First-principles data

## intermetallic MgPdAuZn$_5$ (space group C2/m, No. 12)
r2SCAN results
average distance from Pd to its 11 nearest neighbors: 2.719 Å
average distance from Au to its 11 nearest neighbors: 2.739 Å

## MgAgPdAl2 (space group P-1)
r2SCAN results
average distance from Pd to its 11 nearest neighbors: 2.827 Å